Relaxed structures from a DFT study of these cases:
- a 2-atom Nb cluster on bare wurtzite ZnO(10-10)
- a single Nb adatom on bare wurtzite ZnO(10-10)
- a 3-atom Nb cluster on bare wurtzite ZnO(10-10)
- a 4-atom Nb cluster on bare wurtzite ZnO(10-10)
- a 5-atom Nb cluster on bare wurtzite ZnO(10-10)
- a 6-atom Nb cluster on bare wurtzite ZnO(10-10)

They can include metastable forms and reference structures, such as a clean host or a free molecule. Learned potentials proposed many of the starting structures, and made any amorphous part.

A slab (NbO64Zn64, net moment 3 μB), relaxed in r2SCAN+rVV10 with the first 64 atoms held:
129
Lattice="12.9027 0 0 0 10.3924 0 0 0 27.8" pbc="T T F"
O 1.607 1.972 2
O 4.833 1.972 2
O 8.059 1.972 2
O 11.284 1.972 2
O 1.607 7.168 2
O 4.833 7.168 2
O 8.059 7.168 2
O 11.284 7.168 2
Zn 1.607 0.163 2.344
Zn 4.833 0.163 2.344
Zn 8.059 0.163 2.344
Zn 11.284 0.163 2.344
Zn 1.607 5.359 2.344
Zn 4.833 5.359 2.344
Zn 8.059 5.359 2.344
Zn 11.284 5.359 2.344
Zn 3.22 2.578 2.815
Zn 6.446 2.578 2.815
Zn 9.671 2.578 2.815
Zn 12.897 2.578 2.815
Zn 3.22 7.774 2.815
Zn 6.446 7.774 2.815
Zn 9.671 7.774 2.815
Zn 12.897 7.774 2.815
O 3.22 4.541 2.964
O 6.446 4.541 2.964
O 9.671 4.541 2.964
O 12.897 4.541 2.964
O 3.22 9.737 2.964
O 6.446 9.737 2.964
O 9.671 9.737 2.964
O 12.897 9.737 2.964
O 3.22 1.941 4.765
O 6.446 1.941 4.765
O 9.671 1.941 4.765
O 12.897 1.941 4.765
O 3.22 7.137 4.765
O 6.446 7.137 4.765
O 9.671 7.137 4.765
O 12.897 7.137 4.765
Zn 3.22 5.179 4.878
Zn 6.446 5.179 4.878
Zn 9.671 5.179 4.878
Zn 12.897 5.179 4.878
Zn 3.22 10.376 4.878
Zn 6.446 10.376 4.878
Zn 9.671 10.376 4.878
Zn 12.897 10.376 4.878
Zn 1.607 2.556 5.675
Zn 4.833 2.556 5.675
Zn 8.059 2.556 5.675
Zn 11.284 2.556 5.675
Zn 1.607 7.752 5.675
Zn 4.833 7.752 5.675
Zn 8.059 7.752 5.675
Zn 11.284 7.752 5.675
O 1.607 4.53 5.758
O 4.833 4.53 5.758
O 8.059 4.53 5.758
O 11.284 4.53 5.758
O 1.607 9.726 5.758
O 4.833 9.726 5.758
O 8.059 9.726 5.758
O 11.284 9.726 5.758
O 1.618 7.141 7.547
O 11.271 7.139 7.546
O 1.649 1.932 7.551
O 4.83 1.944 7.572
O 8.058 1.942 7.572
O 11.241 1.932 7.551
Zn 1.652 5.186 7.591
Zn 11.237 5.184 7.592
O 4.801 7.14 7.594
O 8.091 7.14 7.595
Zn 1.652 10.35 7.629
Zn 4.834 10.345 7.645
Zn 8.056 10.344 7.646
Zn 11.238 10.349 7.629
Zn 4.819 5.168 7.658
Zn 8.07 5.169 7.658
Zn 12.897 2.446 8.402
Zn 6.444 2.598 8.441
O 12.896 4.419 8.352
Zn 12.895 7.897 8.37
Zn 3.228 2.584 8.47
Zn 9.661 2.583 8.468
Zn 3.174 7.78 8.546
Zn 6.446 7.762 8.459
O 6.445 9.728 8.549
O 12.897 9.838 8.504
O 3.19 4.554 8.628
O 6.445 4.56 8.578
O 9.699 4.552 8.627
Zn 9.718 7.778 8.551
O 3.233 9.744 8.571
O 9.657 9.742 8.57
Zn 12.896 5.263 10.018
O 12.895 7.148 10.145
O 12.898 1.945 10.357
O 3.182 1.961 10.404
O 6.443 1.954 10.358
O 9.703 1.955 10.401
O 6.444 7.155 10.402
Zn 3.205 5.246 10.541
Zn 6.444 5.188 10.542
Zn 9.681 5.245 10.54
O 3.131 7.176 10.466
O 9.76 7.175 10.47
Zn 3.168 10.328 10.531
Zn 9.72 10.321 10.531
Zn 12.895 10.301 10.489
Zn 6.445 10.364 10.489
Zn 4.83 2.746 10.981
Zn 8.058 2.744 10.981
Zn 11.303 2.747 10.996
Zn 1.583 2.757 11.002
Zn 4.793 7.969 10.991
Zn 8.098 7.967 10.993
O 4.796 4.563 11.335
O 8.091 4.56 11.335
O 1.582 9.688 11.312
O 11.309 9.682 11.308
O 4.827 9.792 11.309
O 8.061 9.79 11.309
O 1.438 4.628 11.397
O 11.447 4.618 11.388
Zn 1.415 7.807 11.402
Zn 11.476 7.8 11.431
Nb 12.884 5.445 12.666

A slab (NbO64Zn64, net moment 3 μB), relaxed in r2SCAN+rVV10 with the first 64 atoms held:
129
Lattice="12.9027 0 0 0 10.3924 0 0 0 27.8" pbc="T T F"
O 1.607 1.972 2
O 4.833 1.972 2
O 8.059 1.972 2
O 11.284 1.972 2
O 1.607 7.168 2
O 4.833 7.168 2
O 8.059 7.168 2
O 11.284 7.168 2
Zn 1.607 0.163 2.344
Zn 4.833 0.163 2.344
Zn 8.059 0.163 2.344
Zn 11.284 0.163 2.344
Zn 1.607 5.359 2.344
Zn 4.833 5.359 2.344
Zn 8.059 5.359 2.344
Zn 11.284 5.359 2.344
Zn 3.22 2.578 2.815
Zn 6.446 2.578 2.815
Zn 9.671 2.578 2.815
Zn 12.897 2.578 2.815
Zn 3.22 7.774 2.815
Zn 6.446 7.774 2.815
Zn 9.671 7.774 2.815
Zn 12.897 7.774 2.815
O 3.22 4.541 2.964
O 6.446 4.541 2.964
O 9.671 4.541 2.964
O 12.897 4.541 2.964
O 3.22 9.737 2.964
O 6.446 9.737 2.964
O 9.671 9.737 2.964
O 12.897 9.737 2.964
O 3.22 1.941 4.765
O 6.446 1.941 4.765
O 9.671 1.941 4.765
O 12.897 1.941 4.765
O 3.22 7.137 4.765
O 6.446 7.137 4.765
O 9.671 7.137 4.765
O 12.897 7.137 4.765
Zn 3.22 5.179 4.878
Zn 6.446 5.179 4.878
Zn 9.671 5.179 4.878
Zn 12.897 5.179 4.878
Zn 3.22 10.376 4.878
Zn 6.446 10.376 4.878
Zn 9.671 10.376 4.878
Zn 12.897 10.376 4.878
Zn 1.607 2.556 5.675
Zn 4.833 2.556 5.675
Zn 8.059 2.556 5.675
Zn 11.284 2.556 5.675
Zn 1.607 7.752 5.675
Zn 4.833 7.752 5.675
Zn 8.059 7.752 5.675
Zn 11.284 7.752 5.675
O 1.607 4.53 5.758
O 4.833 4.53 5.758
O 8.059 4.53 5.758
O 11.284 4.53 5.758
O 1.607 9.726 5.758
O 4.833 9.726 5.758
O 8.059 9.726 5.758
O 11.284 9.726 5.758
O 4.822 7.14 7.548
O 8.07 7.141 7.548
O 1.609 1.942 7.572
O 4.791 1.93 7.551
O 8.1 1.93 7.551
O 11.282 1.943 7.572
Zn 4.787 5.184 7.592
Zn 8.104 5.185 7.592
O 1.639 7.139 7.594
O 11.252 7.139 7.594
Zn 1.605 10.344 7.646
Zn 4.789 10.347 7.63
Zn 8.102 10.347 7.63
Zn 11.286 10.344 7.646
Zn 1.619 5.167 7.658
Zn 11.271 5.167 7.658
Zn 6.446 2.446 8.404
Zn 12.897 2.596 8.441
O 6.446 4.42 8.353
Zn 6.445 7.892 8.377
Zn 3.211 2.581 8.469
Zn 9.68 2.582 8.47
Zn 3.266 7.778 8.549
Zn 9.627 7.779 8.547
Zn 12.897 7.762 8.459
O 12.897 9.727 8.549
O 6.446 9.834 8.507
O 3.248 4.551 8.627
O 9.643 4.552 8.628
O 12.897 4.557 8.577
O 3.206 9.742 8.572
O 9.685 9.742 8.573
Zn 6.445 5.258 10.022
O 6.447 7.144 10.155
O 6.446 1.943 10.357
O 3.252 1.956 10.401
O 9.637 1.958 10.402
O 12.896 1.953 10.358
O 12.897 7.154 10.4
Zn 3.231 5.241 10.54
Zn 9.659 5.241 10.541
Zn 12.897 5.186 10.541
O 3.306 7.172 10.467
O 9.586 7.173 10.466
Zn 3.269 10.322 10.532
Zn 6.445 10.299 10.492
Zn 9.623 10.326 10.532
Zn 12.897 10.363 10.49
Zn 1.608 2.743 10.983
Zn 4.853 2.743 11.004
Zn 8.037 2.747 11.005
Zn 11.284 2.744 10.983
Zn 1.646 7.965 10.994
Zn 11.248 7.966 10.994
O 1.64 4.56 11.336
O 11.25 4.561 11.336
O 4.857 9.683 11.312
O 8.035 9.687 11.314
O 1.61 9.788 11.312
O 11.28 9.789 11.311
O 4.995 4.616 11.392
O 7.894 4.62 11.394
Zn 5.016 7.799 11.419
Zn 7.878 7.804 11.407
Nb 6.441 5.437 12.667

A slab (NbO64Zn64, net moment 1 μB), relaxed in r2SCAN+rVV10 with the first 64 atoms held:
129
Lattice="12.9027 0 0 0 10.3924 0 0 0 27.8" pbc="T T F"
O 1.607 1.972 2
O 4.833 1.972 2
O 8.059 1.972 2
O 11.284 1.972 2
O 1.607 7.168 2
O 4.833 7.168 2
O 8.059 7.168 2
O 11.284 7.168 2
Zn 1.607 0.163 2.344
Zn 4.833 0.163 2.344
Zn 8.059 0.163 2.344
Zn 11.284 0.163 2.344
Zn 1.607 5.359 2.344
Zn 4.833 5.359 2.344
Zn 8.059 5.359 2.344
Zn 11.284 5.359 2.344
Zn 3.22 2.578 2.815
Zn 6.446 2.578 2.815
Zn 9.671 2.578 2.815
Zn 12.897 2.578 2.815
Zn 3.22 7.774 2.815
Zn 6.446 7.774 2.815
Zn 9.671 7.774 2.815
Zn 12.897 7.774 2.815
O 3.22 4.541 2.964
O 6.446 4.541 2.964
O 9.671 4.541 2.964
O 12.897 4.541 2.964
O 3.22 9.737 2.964
O 6.446 9.737 2.964
O 9.671 9.737 2.964
O 12.897 9.737 2.964
O 3.22 1.941 4.765
O 6.446 1.941 4.765
O 9.671 1.941 4.765
O 12.897 1.941 4.765
O 3.22 7.137 4.765
O 6.446 7.137 4.765
O 9.671 7.137 4.765
O 12.897 7.137 4.765
Zn 3.22 5.179 4.878
Zn 6.446 5.179 4.878
Zn 9.671 5.179 4.878
Zn 12.897 5.179 4.878
Zn 3.22 10.376 4.878
Zn 6.446 10.376 4.878
Zn 9.671 10.376 4.878
Zn 12.897 10.376 4.878
Zn 1.607 2.556 5.675
Zn 4.833 2.556 5.675
Zn 8.059 2.556 5.675
Zn 11.284 2.556 5.675
Zn 1.607 7.752 5.675
Zn 4.833 7.752 5.675
Zn 8.059 7.752 5.675
Zn 11.284 7.752 5.675
O 1.607 4.53 5.758
O 4.833 4.53 5.758
O 8.059 4.53 5.758
O 11.284 4.53 5.758
O 1.607 9.726 5.758
O 4.833 9.726 5.758
O 8.059 9.726 5.758
O 11.284 9.726 5.758
O 4.845 1.92 7.546
O 1.652 1.943 7.577
O 8.065 1.935 7.574
O 11.321 1.937 7.559
Zn 1.594 5.167 7.633
Zn 4.792 5.201 7.573
Zn 8.078 5.192 7.617
Zn 11.284 5.158 7.646
O 1.6 7.141 7.566
O 11.24 7.13 7.593
O 4.841 7.162 7.55
O 8.006 7.152 7.583
Zn 4.836 10.331 7.638
Zn 8.051 10.333 7.641
Zn 11.298 10.345 7.638
Zn 1.619 10.357 7.647
Zn 0.037 2.581 8.449
Zn 6.429 2.573 8.445
Zn 9.699 2.559 8.416
Zn 3.275 2.552 8.507
O 3.216 4.522 8.49
O 6.45 4.543 8.469
Zn 3.224 7.806 8.452
Zn 9.608 7.767 8.508
Zn 12.882 7.775 8.456
O 0.002 9.735 8.548
O 6.447 9.723 8.532
O 9.682 9.721 8.52
O 9.651 4.529 8.591
O 12.893 4.543 8.562
Zn 6.435 7.735 8.648
O 3.223 9.765 8.572
Zn 5.9 5.468 10.095
O 9.789 1.879 10.324
O 3.232 7.118 10.343
O 0.073 1.939 10.369
O 6.39 2.017 10.371
Zn 3.353 5.156 10.421
O 0.008 7.15 10.381
O 9.522 7.113 10.446
Zn 6.381 0.012 10.466
O 3.421 2.017 10.457
Zn 0.116 5.185 10.51
Zn 9.78 5.181 10.468
Zn 9.687 10.264 10.467
Zn 0.007 10.351 10.501
Zn 3.318 0.008 10.551
Zn 5.072 7.776 10.765
Zn 8.111 2.448 10.909
Zn 1.715 2.708 10.977
Zn 11.361 2.761 10.966
Zn 11.228 7.872 10.969
Zn 1.66 7.994 10.967
Zn 4.917 3.162 11.131
Zn 7.809 7.875 11.227
O 4.872 9.562 11.241
O 8.022 9.74 11.2
O 1.754 4.547 11.263
O 11.374 4.576 11.306
O 11.302 9.693 11.287
O 1.653 9.811 11.292
O 8.391 4.227 11.623
Nb 6.965 4.944 12.61
O 6.866 6.784 12.559
O 5.609 3.781 12.909

A slab (NbO64Zn64, net moment 3 μB), relaxed in PBEsol with the first 64 atoms held:
129
Lattice="12.9027 0 0 0 10.3924 0 0 0 27.8" pbc="T T F"
O 1.607 1.972 2
O 4.833 1.972 2
O 8.059 1.972 2
O 11.284 1.972 2
O 1.607 7.168 2
O 4.833 7.168 2
O 8.059 7.168 2
O 11.284 7.168 2
Zn 1.607 0.163 2.344
Zn 4.833 0.163 2.344
Zn 8.059 0.163 2.344
Zn 11.284 0.163 2.344
Zn 1.607 5.359 2.344
Zn 4.833 5.359 2.344
Zn 8.059 5.359 2.344
Zn 11.284 5.359 2.344
Zn 3.22 2.578 2.815
Zn 6.446 2.578 2.815
Zn 9.671 2.578 2.815
Zn 12.897 2.578 2.815
Zn 3.22 7.774 2.815
Zn 6.446 7.774 2.815
Zn 9.671 7.774 2.815
Zn 12.897 7.774 2.815
O 3.22 4.541 2.964
O 6.446 4.541 2.964
O 9.671 4.541 2.964
O 12.897 4.541 2.964
O 3.22 9.737 2.964
O 6.446 9.737 2.964
O 9.671 9.737 2.964
O 12.897 9.737 2.964
O 3.22 1.941 4.765
O 6.446 1.941 4.765
O 9.671 1.941 4.765
O 12.897 1.941 4.765
O 3.22 7.137 4.765
O 6.446 7.137 4.765
O 9.671 7.137 4.765
O 12.897 7.137 4.765
Zn 3.22 5.179 4.878
Zn 6.446 5.179 4.878
Zn 9.671 5.179 4.878
Zn 12.897 5.179 4.878
Zn 3.22 10.376 4.878
Zn 6.446 10.376 4.878
Zn 9.671 10.376 4.878
Zn 12.897 10.376 4.878
Zn 1.607 2.556 5.675
Zn 4.833 2.556 5.675
Zn 8.059 2.556 5.675
Zn 11.284 2.556 5.675
Zn 1.607 7.752 5.675
Zn 4.833 7.752 5.675
Zn 8.059 7.752 5.675
Zn 11.284 7.752 5.675
O 1.607 4.53 5.758
O 4.833 4.53 5.758
O 8.059 4.53 5.758
O 11.284 4.53 5.758
O 1.607 9.726 5.758
O 4.833 9.726 5.758
O 8.059 9.726 5.758
O 11.284 9.726 5.758
O 1.646 1.944 7.565
O 4.831 1.944 7.582
O 8.06 1.943 7.582
O 11.245 1.944 7.565
Zn 1.661 5.186 7.583
Zn 11.229 5.186 7.583
O 1.618 7.144 7.56
O 4.8 7.14 7.605
O 8.091 7.14 7.606
O 11.273 7.144 7.56
Zn 4.836 10.344 7.647
Zn 8.055 10.343 7.648
Zn 1.655 10.361 7.626
Zn 11.236 10.361 7.627
Zn 4.831 5.167 7.652
Zn 8.06 5.167 7.653
Zn 12.896 7.936 8.342
Zn 12.897 2.442 8.43
O 12.897 4.424 8.375
Zn 3.232 2.578 8.485
Zn 6.445 2.595 8.455
Zn 9.659 2.578 8.485
Zn 3.18 7.793 8.549
Zn 6.446 7.764 8.47
O 12.897 9.871 8.533
O 3.191 4.555 8.641
O 6.445 4.561 8.606
O 9.7 4.554 8.641
Zn 9.712 7.793 8.551
O 6.445 9.73 8.57
O 3.229 9.756 8.596
O 9.662 9.755 8.595
Zn 12.896 5.362 9.961
O 12.897 7.217 10.146
O 3.183 1.969 10.438
O 6.445 1.95 10.384
O 9.706 1.966 10.437
O 12.898 1.97 10.406
O 6.444 7.15 10.425
Zn 3.274 5.264 10.507
Zn 9.619 5.263 10.508
O 3.131 7.18 10.489
O 9.76 7.181 10.49
Zn 12.897 10.309 10.521
Zn 6.446 10.363 10.51
Zn 6.445 5.184 10.567
Zn 3.166 10.331 10.558
Zn 9.724 10.327 10.558
Zn 1.593 2.772 11.026
Zn 4.838 2.755 10.996
Zn 8.052 2.756 10.996
Zn 11.297 2.764 11.024
Zn 4.801 7.99 10.994
Zn 8.088 7.987 10.995
O 4.826 9.804 11.348
O 8.064 9.802 11.348
O 4.798 4.566 11.392
O 8.092 4.568 11.391
Zn 1.43 7.821 11.412
Zn 11.461 7.818 11.423
O 1.58 9.702 11.369
O 11.311 9.7 11.368
O 1.436 4.662 11.495
O 11.449 4.656 11.491
Nb 12.89 5.401 12.584

A slab (NbO64Zn64, net moment 3 μB), relaxed in rev-vdW-DF2 with the first 64 atoms held:
129
Lattice="12.9027 0 0 0 10.3924 0 0 0 27.8" pbc="T T F"
O 1.607 1.972 2
O 4.833 1.972 2
O 8.059 1.972 2
O 11.284 1.972 2
O 1.607 7.168 2
O 4.833 7.168 2
O 8.059 7.168 2
O 11.284 7.168 2
Zn 1.607 0.163 2.344
Zn 4.833 0.163 2.344
Zn 8.059 0.163 2.344
Zn 11.284 0.163 2.344
Zn 1.607 5.359 2.344
Zn 4.833 5.359 2.344
Zn 8.059 5.359 2.344
Zn 11.284 5.359 2.344
Zn 3.22 2.578 2.815
Zn 6.446 2.578 2.815
Zn 9.671 2.578 2.815
Zn 12.897 2.578 2.815
Zn 3.22 7.774 2.815
Zn 6.446 7.774 2.815
Zn 9.671 7.774 2.815
Zn 12.897 7.774 2.815
O 3.22 4.541 2.964
O 6.446 4.541 2.964
O 9.671 4.541 2.964
O 12.897 4.541 2.964
O 3.22 9.737 2.964
O 6.446 9.737 2.964
O 9.671 9.737 2.964
O 12.897 9.737 2.964
O 3.22 1.941 4.765
O 6.446 1.941 4.765
O 9.671 1.941 4.765
O 12.897 1.941 4.765
O 3.22 7.137 4.765
O 6.446 7.137 4.765
O 9.671 7.137 4.765
O 12.897 7.137 4.765
Zn 3.22 5.179 4.878
Zn 6.446 5.179 4.878
Zn 9.671 5.179 4.878
Zn 12.897 5.179 4.878
Zn 3.22 10.376 4.878
Zn 6.446 10.376 4.878
Zn 9.671 10.376 4.878
Zn 12.897 10.376 4.878
Zn 1.607 2.556 5.675
Zn 4.833 2.556 5.675
Zn 8.059 2.556 5.675
Zn 11.284 2.556 5.675
Zn 1.607 7.752 5.675
Zn 4.833 7.752 5.675
Zn 8.059 7.752 5.675
Zn 11.284 7.752 5.675
O 1.607 4.53 5.758
O 4.833 4.53 5.758
O 8.059 4.53 5.758
O 11.284 4.53 5.758
O 1.607 9.726 5.758
O 4.833 9.726 5.758
O 8.059 9.726 5.758
O 11.284 9.726 5.758
O 1.646 1.944 7.584
O 4.831 1.946 7.603
O 8.06 1.946 7.603
O 11.245 1.944 7.584
Zn 1.66 5.176 7.608
Zn 11.231 5.176 7.608
O 1.617 7.145 7.582
O 4.801 7.14 7.627
O 8.091 7.14 7.627
O 11.274 7.145 7.582
Zn 4.833 5.157 7.679
Zn 8.058 5.157 7.679
Zn 1.654 10.349 7.65
Zn 4.836 10.335 7.672
Zn 8.055 10.335 7.672
Zn 11.236 10.348 7.65
O 12.897 4.427 8.435
Zn 12.897 7.911 8.42
Zn 12.897 2.433 8.484
Zn 3.23 2.565 8.542
Zn 6.445 2.582 8.516
Zn 9.661 2.565 8.542
Zn 6.446 7.75 8.531
Zn 3.179 7.777 8.608
Zn 9.712 7.776 8.609
O 6.446 9.729 8.625
O 12.897 9.863 8.586
O 3.191 4.555 8.695
O 6.445 4.561 8.666
O 9.7 4.554 8.695
O 3.23 9.753 8.65
O 9.662 9.752 8.65
Zn 12.898 5.33 10.057
O 12.898 7.2 10.242
O 6.445 1.946 10.457
O 3.187 1.962 10.506
O 9.703 1.96 10.506
O 12.897 1.969 10.471
O 6.445 7.144 10.502
Zn 3.276 5.244 10.582
Zn 9.613 5.243 10.583
O 3.126 7.173 10.564
O 9.764 7.172 10.564
Zn 3.169 10.312 10.63
Zn 6.446 10.346 10.582
Zn 9.722 10.31 10.631
Zn 12.896 10.295 10.588
Zn 6.445 5.168 10.651
Zn 4.797 7.962 11.147
Zn 8.093 7.96 11.147
Zn 1.595 2.718 11.185
Zn 4.839 2.72 11.152
Zn 8.052 2.72 11.153
Zn 11.295 2.714 11.185
O 4.796 4.554 11.509
O 8.093 4.554 11.509
O 1.579 9.702 11.475
O 11.312 9.7 11.474
O 4.828 9.796 11.463
O 8.062 9.795 11.463
O 1.436 4.638 11.607
O 11.45 4.636 11.607
Zn 1.428 7.805 11.559
Zn 11.463 7.802 11.562
Nb 12.892 5.376 12.719

A slab (Nb2O64Zn64, net moment 0.7 μB), relaxed in r2SCAN+rVV10 with the first 64 atoms held:
130
Lattice="12.9027 0 0 0 10.3924 0 0 0 27.8" pbc="T T F"
O 1.607 1.972 2
O 4.833 1.972 2
O 8.059 1.972 2
O 11.284 1.972 2
O 1.607 7.168 2
O 4.833 7.168 2
O 8.059 7.168 2
O 11.284 7.168 2
Zn 1.607 0.163 2.344
Zn 4.833 0.163 2.344
Zn 8.059 0.163 2.344
Zn 11.284 0.163 2.344
Zn 1.607 5.359 2.344
Zn 4.833 5.359 2.344
Zn 8.059 5.359 2.344
Zn 11.284 5.359 2.344
Zn 3.22 2.578 2.815
Zn 6.446 2.578 2.815
Zn 9.671 2.578 2.815
Zn 12.897 2.578 2.815
Zn 3.22 7.774 2.815
Zn 6.446 7.774 2.815
Zn 9.671 7.774 2.815
Zn 12.897 7.774 2.815
O 3.22 4.541 2.964
O 6.446 4.541 2.964
O 9.671 4.541 2.964
O 12.897 4.541 2.964
O 3.22 9.737 2.964
O 6.446 9.737 2.964
O 9.671 9.737 2.964
O 12.897 9.737 2.964
O 3.22 1.941 4.765
O 6.446 1.941 4.765
O 9.671 1.941 4.765
O 12.897 1.941 4.765
O 3.22 7.137 4.765
O 6.446 7.137 4.765
O 9.671 7.137 4.765
O 12.897 7.137 4.765
Zn 3.22 5.179 4.878
Zn 6.446 5.179 4.878
Zn 9.671 5.179 4.878
Zn 12.897 5.179 4.878
Zn 3.22 10.376 4.878
Zn 6.446 10.376 4.878
Zn 9.671 10.376 4.878
Zn 12.897 10.376 4.878
Zn 1.607 2.556 5.675
Zn 4.833 2.556 5.675
Zn 8.059 2.556 5.675
Zn 11.284 2.556 5.675
Zn 1.607 7.752 5.675
Zn 4.833 7.752 5.675
Zn 8.059 7.752 5.675
Zn 11.284 7.752 5.675
O 1.607 4.53 5.758
O 4.833 4.53 5.758
O 8.059 4.53 5.758
O 11.284 4.53 5.758
O 1.607 9.726 5.758
O 4.833 9.726 5.758
O 8.059 9.726 5.758
O 11.284 9.726 5.758
Zn 4.771 0.015 7.58
Zn 8.122 0.015 7.58
O 1.632 1.944 7.569
O 11.258 1.944 7.569
O 4.847 1.977 7.585
O 8.047 1.976 7.584
Zn 4.798 5.14 7.609
Zn 8.093 5.139 7.609
Zn 1.605 5.161 7.647
Zn 11.286 5.16 7.647
O 1.619 7.141 7.586
O 4.795 7.106 7.562
O 8.096 7.105 7.562
O 11.274 7.141 7.586
Zn 1.617 10.357 7.65
Zn 11.275 10.356 7.649
O 6.447 9.641 8.28
Zn 12.896 2.573 8.408
Zn 6.446 7.692 8.356
Zn 12.898 7.801 8.44
Zn 3.237 2.617 8.471
Zn 6.448 2.596 8.542
Zn 9.654 2.616 8.475
Zn 3.222 7.8 8.475
Zn 9.67 7.798 8.475
O 12.897 4.542 8.595
O 3.23 4.582 8.629
O 6.445 4.565 8.554
O 9.661 4.581 8.628
O 3.248 9.766 8.624
O 9.645 9.763 8.624
O 12.897 9.759 8.576
Zn 6.447 10.139 10.072
O 6.461 1.705 10.277
O 12.895 1.936 10.338
Zn 6.443 5.326 10.311
O 3.115 2.031 10.366
O 9.778 2.029 10.369
O 3.281 7.19 10.433
O 9.61 7.186 10.433
O 12.899 7.188 10.378
O 6.444 7.276 10.376
Zn 3.242 0.068 10.542
Zn 9.652 0.066 10.542
Zn 3.261 5.22 10.527
Zn 9.627 5.215 10.526
Zn 12.897 5.237 10.521
Zn 12.897 10.367 10.533
Zn 1.503 2.854 10.978
Zn 11.387 2.855 10.986
Zn 1.617 7.98 11.003
Zn 11.275 7.974 11.002
Zn 4.822 8.081 11.079
Zn 8.068 8.076 11.078
O 1.643 9.795 11.347
O 11.25 9.789 11.346
O 1.637 4.652 11.37
O 11.254 4.656 11.37
O 4.969 9.935 11.399
O 7.926 9.929 11.394
O 4.934 4.682 11.506
O 7.952 4.674 11.5
Zn 4.319 2.655 11.678
Zn 8.587 2.651 11.699
Nb 6.447 1.369 12.186
Nb 6.448 3.878 12.629

A slab (Nb2O64Zn64, net moment 0.5 μB), relaxed in r2SCAN+rVV10 with the first 64 atoms held:
130
Lattice="12.9027 0 0 0 10.3924 0 0 0 27.8" pbc="T T F"
O 1.607 1.972 2
O 4.833 1.972 2
O 8.059 1.972 2
O 11.284 1.972 2
O 1.607 7.168 2
O 4.833 7.168 2
O 8.059 7.168 2
O 11.284 7.168 2
Zn 1.607 0.163 2.344
Zn 4.833 0.163 2.344
Zn 8.059 0.163 2.344
Zn 11.284 0.163 2.344
Zn 1.607 5.359 2.344
Zn 4.833 5.359 2.344
Zn 8.059 5.359 2.344
Zn 11.284 5.359 2.344
Zn 3.22 2.578 2.815
Zn 6.446 2.578 2.815
Zn 9.671 2.578 2.815
Zn 12.897 2.578 2.815
Zn 3.22 7.774 2.815
Zn 6.446 7.774 2.815
Zn 9.671 7.774 2.815
Zn 12.897 7.774 2.815
O 3.22 4.541 2.964
O 6.446 4.541 2.964
O 9.671 4.541 2.964
O 12.897 4.541 2.964
O 3.22 9.737 2.964
O 6.446 9.737 2.964
O 9.671 9.737 2.964
O 12.897 9.737 2.964
O 3.22 1.941 4.765
O 6.446 1.941 4.765
O 9.671 1.941 4.765
O 12.897 1.941 4.765
O 3.22 7.137 4.765
O 6.446 7.137 4.765
O 9.671 7.137 4.765
O 12.897 7.137 4.765
Zn 3.22 5.179 4.878
Zn 6.446 5.179 4.878
Zn 9.671 5.179 4.878
Zn 12.897 5.179 4.878
Zn 3.22 10.376 4.878
Zn 6.446 10.376 4.878
Zn 9.671 10.376 4.878
Zn 12.897 10.376 4.878
Zn 1.607 2.556 5.675
Zn 4.833 2.556 5.675
Zn 8.059 2.556 5.675
Zn 11.284 2.556 5.675
Zn 1.607 7.752 5.675
Zn 4.833 7.752 5.675
Zn 8.059 7.752 5.675
Zn 11.284 7.752 5.675
O 1.607 4.53 5.758
O 4.833 4.53 5.758
O 8.059 4.53 5.758
O 11.284 4.53 5.758
O 1.607 9.726 5.758
O 4.833 9.726 5.758
O 8.059 9.726 5.758
O 11.284 9.726 5.758
Zn 4.77 0.015 7.578
Zn 8.121 0.015 7.578
O 1.633 1.943 7.57
O 11.259 1.943 7.57
O 4.846 1.976 7.585
O 8.046 1.976 7.585
Zn 4.798 5.139 7.608
Zn 8.093 5.139 7.608
Zn 1.605 5.16 7.646
Zn 11.286 5.16 7.646
O 1.618 7.14 7.587
O 4.795 7.106 7.563
O 8.095 7.105 7.563
O 11.272 7.139 7.587
Zn 1.616 10.357 7.648
Zn 11.275 10.356 7.649
O 6.445 9.642 8.278
Zn 12.897 2.572 8.408
Zn 6.446 7.692 8.355
Zn 12.897 7.799 8.439
Zn 3.237 2.616 8.472
Zn 6.446 2.593 8.54
Zn 9.655 2.614 8.473
Zn 3.222 7.798 8.475
Zn 9.669 7.798 8.475
O 12.897 4.541 8.594
O 3.231 4.582 8.629
O 6.445 4.562 8.553
O 9.66 4.58 8.628
O 3.247 9.764 8.622
O 9.645 9.764 8.623
O 12.897 9.757 8.575
Zn 6.449 10.134 10.071
O 6.449 1.702 10.276
O 12.898 1.932 10.339
Zn 6.442 5.327 10.305
O 3.117 2.027 10.367
O 9.776 2.025 10.368
O 3.283 7.186 10.436
O 9.608 7.184 10.435
O 12.897 7.184 10.379
O 6.445 7.275 10.377
Zn 3.241 0.063 10.537
Zn 9.651 0.061 10.539
Zn 3.259 5.216 10.524
Zn 9.63 5.213 10.522
Zn 12.896 5.234 10.517
Zn 12.897 10.363 10.529
Zn 11.388 2.85 10.983
Zn 1.505 2.85 10.983
Zn 1.617 7.976 11.001
Zn 11.273 7.973 11.002
Zn 4.824 8.077 11.083
Zn 8.068 8.073 11.084
O 1.643 9.79 11.344
O 11.249 9.789 11.345
O 1.637 4.65 11.369
O 11.253 4.649 11.369
O 4.969 9.931 11.396
O 7.923 9.928 11.399
O 4.938 4.679 11.504
O 7.951 4.676 11.502
Zn 8.584 2.647 11.692
Zn 4.311 2.652 11.689
Nb 6.446 1.364 12.181
Nb 6.447 3.88 12.626
